First-principles data

double perovskite IrNaO6Pr2 by r2SCAN meta-GGA → averaged Na self-IFC 102 N/m, averaged Pr self-IFC 180 N/m, averaged Ir self-IFC 681 N/m, averaged O self-IFC 180 N/m
CoO6Sr3Zn (C2/c, #15) by r2SCAN+U → averaged Sr self-IFC 135 N/m, averaged Zn self-IFC 114 N/m, averaged Co self-IFC 496 N/m, averaged O self-IFC 158 N/m
Cr2S3 (P-31c) by r2SCAN meta-GGA → averaged Cr self-IFC 180 N/m, averaged S self-IFC 155 N/m
wollastonite-type CaGeO3 by r2SCAN meta-GGA → averaged Ca self-IFC 131 N/m, averaged Ge self-IFC 603 N/m, averaged O self-IFC 254 N/m
AgAsCa (P-62m, #189) by r2SCAN meta-GGA → averaged Ca self-IFC 77 N/m, averaged Ag self-IFC 47 N/m, averaged As self-IFC 99 N/m
thiospinel CuIr2S4 (Fd-3m, #227) by r2SCAN meta-GGA → averaged Cu self-IFC 72 N/m, averaged Ir self-IFC 246 N/m, averaged S self-IFC 187 N/m
AlVO3 (P-1) by r2SCAN+U → averaged Al self-IFC 302 N/m, averaged V self-IFC 316 N/m, averaged O self-IFC 250 N/m
Cu3F2O6Se2 (C2/m, #12) by r2SCAN+rVV10 → averaged Cu self-IFC 227 N/m, averaged Se self-IFC 491 N/m, averaged O self-IFC 250 N/m, averaged F self-IFC 85 N/m